First-principles data

Crystal	Space group	Theory	L*	CIELAB red-green coordinate a*	CIELAB yellow-blue coordinate b*	CIELAB chroma
Ca3Ga2Zn9	Immm	r2SCAN meta-GGA	86	-1	0.00	1
Nb2Se	C2/m	r2SCAN meta-GGA	77	0.00	3	3
TaNb2Mo	I4/mmm	r2SCAN meta-GGA	79	2	-1	3
MgHfIn2	P4/mmm	r2SCAN meta-GGA	81	1	-5	5
Fe9Si2Zn	I4/mmm	r2SCAN meta-GGA	80	-2	4	5
Ba2InBi2	Cmc21	r²SCAN+rVV10	70	0.00	-4	4
Y2Ir4CuGe3	P-4m2	r2SCAN meta-GGA	77	5	2	6
N2WY	Pnma	r2SCAN meta-GGA	65	3	-3	4
AlAu6La	P4/mmm	r2SCAN meta-GGA	82	1	7	7
AgGa2Zr2	C2/m	r2SCAN meta-GGA	74	1	3	4
Hf3Mn2Rh	P4/mmm	r2SCAN meta-GGA	76	2	0.00	2
CCa2Mn2Si2	I4/mmm	r²SCAN+rVV10	74	-2	2	2
Mg4PdRh	P4/mmm	r2SCAN meta-GGA	77	13	3	14
CGe2La2Ni2	C2/m	r2SCAN meta-GGA	75	-2	7	7
MgNi5P3	Cmcm	r2SCAN meta-GGA	79	-1	7	7
CuRhY2	P4/mmm	r2SCAN meta-GGA	73	9	4	10